r2SCAN predicts that ordered Hf0.25Ti0.75Se2 [C2/m] (+1.5% (001) biaxial strain) has a computed band gap of 0.0 eV.
HSE06+D3(BJ) predicts that 1T-TaS2 [P-3m1] (ε_[11-20] = -1.5%, uniaxial) has a computed band gap of 0.0 eV.
PBEsol gives Cu2V3Ta [P-1] a computed band gap of 0.0 eV.
HSE06 predicts that W3CrTa4N4 [I4mm] has a computed band gap of 0.0 eV.
HSE06 gives Ru2MnAs [P4/mmm] (up-up-down spin configuration) a computed band gap of 0.0 eV.
TASK predicts that ordered In0.75Al0.25P0.5Sb0.5 [Fmm2] has a computed band gap of 1.0 eV.
vdW-DF-C09 gives PtAg2CuAl4 [P3m1] a computed band gap of 0.0 eV.
rev-vdW-DF2+SOC gives AlCo4Nb3 [P4/mmm] a computed band gap of 0.0 eV.